First-principles data

clean (111) facet of Cu, reaction Ru(PhEt)(Et-chd) → Ru(Et-chd)* + PhEt* (Ru(PhEt)(Et-chd) = (1-ethyl-1,4-cyclohexadiene)(ethylbenzene)ruthenium) at a full inhibitor layer of butanethiol (bound by BuSH → C4H9S* + ½ H2; 6.1 per nm²), 1.48 nm² of surface per supercell
functional: optB88-vdW//r2SCAN+rVV10
remark: not checked against measurements; a surface atom is drawn up, over an unknown barrier; its electronic state is in doubt; the top may be a constrained point on the way into the layer
transition-state energy (relative to the separated reactants): 2.72 eV
shift of the transition-state energy by the inhibitor (inhibited less uninhibited surface, each at its best site): 3.04 eV

clean (110) facet of W, reaction [C3H5O]* + Hf(NMe2)4 → NMe2* + [C3H5O]Hf(NMe2)3* (Hf(NMe2)4 = tetrakis(dimethylamido)hafnium) at a full inhibitor layer of acetone (bound by acetone → C3H5O* + ½ H2; 4.7 per nm²), less one molecule per cell,, 1.48 nm² of surface per supercell
functional: rev-vdW-DF2//r2SCAN+rVV10
remark: not checked against measurements; an unconfirmed saddle
transition-state energy (relative to the separated reactants): 1.06 eV
activation barrier (from the adsorbed state): 1.85 eV

clean TiN(100), reaction Ru(chd)(CO)3 → C9H7O3Ru* + H* (by C-H scission, on the surface's metal atoms; Ru(chd)(CO)3 = tricarbonyl(1,3-cyclohexadiene)ruthenium) at a full inhibitor layer of aniline (bound by aniline → C6H6N* + ½ H2; 4.5 per nm²), less one molecule per cell,, supercell area 1.78 nm², p_gas = 10 Pa
functional: transition-state theory on r2SCAN+rVV10
remark: not checked against measurements; from a constrained structure, not a true saddle; with estimated vibrations
log10 of the prefactor of the reaction from the adsorbed state in s⁻¹ (250 °C): 12.3
log10 of the rate constant of the reaction from the adsorbed state in s⁻¹ (250 °C): -9.2

clean a-HfO2 surface, reaction Ru(tmm)(CO)3 → Ru(tmm)(CO)2* + CO (Ru(tmm)(CO)3 = tricarbonyl(trimethylenemethane)ruthenium) at a full inhibitor layer of (dimethylamino)trimethylsilane (bound by SiMe3(NMe2) → SiC3H9* + C2H6N*; 0.8 per nm²), 1.19 nm² of surface per supercell
functional: HSE06-D3(BJ)//r2SCAN+rVV10
remark: not checked against measurements; one patch of a glass that a learned potential made
transition-state energy (relative to the separated reactants): 0.63 eV
activation barrier (from the adsorbed state): 1.75 eV
shift of the transition-state energy by the inhibitor (inhibited less uninhibited surface, each at its best site): 0.40 eV
reaction energy (from the separated reactants to the adsorbed products): 0.11 eV
reaction energy (from the separated reactants to the separated products): 0.32 eV